Computed values

reduced-density amorphous InGaZnO₄ (ρ = 5.24 g cm⁻³), Ga atom (bonded to 5 O at 1.87 to 1.97 Å), quenched structure 1, no defects by LAK on r2SCAN geometries (remark: such values missed their lab check; a learned potential made the glass) -> C_Q (e²qQ/h) of ⁷¹Ga 10.3 MHz
model SiOCH: methylated a-SiO₂, 2.8 Si-CH₃ nm⁻², 1.4 OH nm⁻², reaction O-H* + SiH3Cl → O-SiH2Cl* + H2, 1.45 nm² supercell by HSE06-D3(BJ)//r2SCAN+rVV10 (remark: r2SCAN+rVV10 missed its lab check on barriers; one patch of a glass that a learned potential made; the slab may have a lower form) -> activation barrier from the adsorbed state 1.59 eV, ΔETS (vs. separated reactants) 1.04 eV